Simulation summary

Calculations on Zr4PbSiN2 in P2/m, monoclinic with DFT (PBEsol) (remark: without LO-TO splitting) yield a highest-frequency Γ mode without LO–TO splitting of 557 cm⁻¹.
With PBEsol+DMFT, we obtain for Hf3MoSe6 in R-3 a highest long-lived on-site d-electron moment in the paramagnetic (PM) phase of 1.129 μB, a largest instantaneous d-shell magnetic moment of 1.962 μB and a QP mass enhancement of 1.998.
Calculations on tetragonal YC2 in I4/mmm (-2% uniaxial strain along [110]) with TM yield an electronic density of states near the Fermi level (within about 0.2 eV) of 0.256 states/eV per atom and an average Fermi velocity of 9.199 10⁵ m/s.
With DFT (PBEsol), we obtain for FePt3Cu2 in P4/mmm, tetragonal a net magnetic moment μ of 0.66 Bohr magnetons per atom.